Computed values

TASK on r2SCAN+rVV10 geometries run on short-circuited Mo(110)/wurtzite Al0.67Sc0.33N(0001)/Mo(110) capacitor, 8 cation planes thick, ordered alloy with zigzag chains of the rarer cation, bcc Mo strained to fit the film, single domain, with Ti in place of the metal of the electrode's first plane at its top interface, polarized toward the top interface (remark: not checked against measurements; an interface reacted) finished: out-of-plane electric field in the film (negative if it opposes the polarization) = -1.5 MV/cm
LDA on r2SCAN+rVV10 geometries run on short-circuited W(110)/Pca2_1-Hf0.5Zr0.5O2(001)/W(110) heterostructure, 8-cation-layer monodomain film, cation-ordered, sharp interfaces, bcc W electrodes strained to the film lattice, 1/2 excess H per terminal cation at the top interface, P referenced to cubic fluorite and directed away from the top electrode (remark: not checked against measurements) finished: out-of-plane electric field in the film (negative if it opposes the polarization) = 1.4 MV/cm